First-principles data

HSE06+SOC predicts that electrons in Ag3AsSe4 (space group I-42m) has a 900 K Seebeck coefficient when doped to 1e+18 carriers per cubic centimeter of -269 uV/K, a 900 K Seebeck coefficient when doped to 1e+19 carriers per cubic centimeter of -216 uV/K and a 900 K Seebeck coefficient when doped to 1e+20 carriers per cubic centimeter of -140 uV/K.
HSE06+SOC gives n-type conduction in AgBiO2 (space group P21/m, no. 11) a 600 K Seebeck coefficient when doped to 1e+18 carriers per cubic centimeter of -494 uV/K, a 600 K Seebeck coefficient when doped to 1e+19 carriers per cubic centimeter of -299 uV/K and a 600 K Seebeck coefficient when doped to 1e+20 carriers per cubic centimeter of -126 uV/K.